DFT results

TiNb2Co4Ag (C2/m, #12) was studied in PET-OMat-S (machine-learned potential), where its mixing energy relative to Ti3Co4Ag and Nb3Co4Ag in the R-3m structure equals -14.15 meV atom⁻¹.